{"formula": "ThOs2", "sg": "Fd-3m", "case": "neutral Os vacancy, 24-atom cell", "xc": "HSE12", "N(E) within ~0.4 eV of E_F [states/eV per atom]": 0.616}
{"formula": "HfSnS₂", "sg": "R3̄m, No. 166", "xc": "r2SCAN+SOC", "remark": "doubtful: it includes the strain energy of another functional's geometry", "ΔH_f [eV/atom]": -1.23}
{"formula": "YNi₂Zn₄", "case": "slab cut parallel to the (100) plane, around 10 Å in thickness, indices relative to the ordered structure's axes, outermost Zn exchanged for Mg", "xc": "HISS", "calculated band gap [eV]": 0.00}
{"formula": "IrCo5", "sg": "Cm", "case": "(010) surface, 7.6 Å film", "xc": "r²SCAN", "vacuum work function [eV]": 4.57}
{"formula": "YAgAl", "sg": "P6̄2m, No. 189", "xc": "r²SCAN", "N(E) within ~0.2 eV of E_F [states/eV per atom]": 0.569}
{"formula": "Rb₂PtTe₂", "sg": "Immm, No. 71", "xc": "r²SCAN", "ΔH_f [eV/atom]": -0.97}
{"formula": "SrZnOTe(112̄0) surface", "sg": "P6₃mc, No. 186", "case": "10.4 Å thick film", "xc": "HISS", "calculated smallest direct gap [eV]": 3.479}
{"formula": "Zr₃O", "case": "slab cut parallel to the (112̄0) plane, approx. thickness 11 Å, Ti instead of the outermost Zr", "xc": "GGA-PBEsol", "net magnetic moment μ [Bohr magnetons per atom]": 0.22}
{"formula": "MgMoN₂", "sg": "P6₃/mmc, No. 194", "case": "Sc_Mg defect, 1 out of 8", "xc": "r²SCAN", "remark": "doubtful: the moment doesn't fit the electron count, so bands are partly filled on this k-mesh", "total magnetization of the cell [μ_B]": 0.876, "largest atomic spin magnetic moment [μ_B]": 0.092}
{"formula": "Ba₂Pd₃Ga₄Sn", "sg": "C222, No. 21", "case": "Hᵢ[0] defect, 30-atom supercell, referenced to the pure elements", "xc": "MACE-MPA-0 (machine-learned potential)", "energy of formation [eV]": -0.04}
{"formula": "RhNi5In3Sn3", "sg": "Pmm2", "case": "neutral Sn vacancy (next to 3 In, 4 Ni and 2 Rh), 24-atom cell, from the pure elements", "xc": "r2SCAN+rVV10", "remark": "doubtful: it includes the strain energy of another functional's geometry", "energy of formation [eV]": 2.22}
{"formula": "TaCoCuAl", "sg": "P4mm, No. 99", "case": "Fe_Co defect, 1 out of 8", "xc": "r²SCAN", "ΔE_sub [eV]": 0.54}